Within HSE06 hybrid DFT, MgGa2SnO6 [R3, #146] is found to have a theoretical smallest direct gap of 4.438 eV, a hole mass (harmonic mean over directions) of 1.544 m_e and a median energy of the optical transitions of 11.51 eV.
Within DFT (PBEsol), K2PbI4 [Imma, #74] is found to have a hole mass (harmonic mean over directions) of 1.467 m_e, a shear modulus (Hill average) of 7.80 GPa, a Young's modulus (Hill average) of 20.09 GPa, a Poisson's ratio (Hill average) of 0.288 and a longitudinal speed of sound in a polycrystal of 2.406 km/s.
Within r2SCAN+rVV10, SnZnO2 [P4mm] is found to have a density of states within about 0.4 eV of the Fermi level of 0.147 states/eV per atom.
Within DFT (PBEsol), Ti6NbAl5 [P2/m, #10] (shear strain of +1.5% between the [100] and [010] directions) is found to have a density of states within about 0.4 eV of the Fermi level of 0.837 states/eV per atom, an energy relative to the unstrained cell of 0.963 meV/atom and a shear stress of 1.348 GPa.
As measured, MnPt3 (Pm-3m) has an ordered moment of 3.6 μB (Cu3Au type, for Mn, 77 K, atomically ordered). L12 MnPt3 was studied in r2SCAN meta-GGA, where its elastic constant C12 equals 183.2 GPa, its elastic constant C44 equals 120.4 GPa, its largest spin moment on one atom equals 4.043 μB, its Poisson's ratio (Hill average) equals 0.316, its longitudinal speed of sound in a polycrystal equals 4.480 km/s and its transverse speed of sound in a polycrystal equals 2.323 km/s.
Within HSE06 hybrid DFT, Sc3ZrPt2 [P4/mmm] is found to have a volume of 19.7 Å³/atom.
Within DFT (PBEsol), Pt7Co [I4/mmm] (on the lattice of Rh7Co) is found to have a density of states within about 0.4 eV of the Fermi level of 1.326 states/eV per atom and a largest spin moment on one atom of 1.839 μB.
Within PET-OMat-S (machine-learned potential), LiAgScAlS4 [I-4] (on the lattice of LiAgAlGaS4) is found to have an elastic constant C44 of 14.98 GPa, a Poisson's ratio (Hill average) of 0.404, a longitudinal speed of sound in a polycrystal of 4.952 km/s, a transverse speed of sound in a polycrystal of 1.988 km/s and an elastic Debye temperature of 242.6 K.
Within SevenNet-0+D3(BJ) (machine-learned potential), PdS2Br6 [P-1] is found to have a shear modulus (Hill average) of 4.41 GPa, a Young's modulus (Hill average) of 11.72 GPa and a Poisson's ratio (Hill average) of 0.329.
Experimentally, unstrained Mg2GeSe4 (orthorhombic, Pnma) has a band gap of 2.02 eV (single crystal). Mg2GeSe4 [Fd-3m, #227] (-0.75% (001) biaxial strain) was studied in r2SCAN meta-GGA, where its theoretical band gap equals 0.00 eV.
Sr2CoZnO2S2 [P3m1, #156] was studied in MACE-MPA-0 (machine-learned potential), where its shear modulus (Hill average) equals 27.62 GPa, its Young's modulus (Hill average) equals 71.32 GPa, its elastic constant C11 equals 91.87 GPa, its elastic constant C12 equals 39.25 GPa, its elastic constant C13 equals 38.01 GPa and its elastic constant C33 equals 97.90 GPa.
Within r2SCAN meta-GGA, Ag5F4I [I4/m, #87] is found to have a formation energy of -1.01 eV/atom.